crystal; theory; work of separation [J/m²]; interface dipole [eV]
Pnma SnSe(100) on P4mm BaTiO3(210); r2SCAN+rVV10; 0.69; 1.78